Calculated properties

When B3 Ir1 W3 [No. 63] is calculated with r2SCAN, the modulus of elasticity in shear is 176 GPa and the modulus of elasticity is 454 GPa.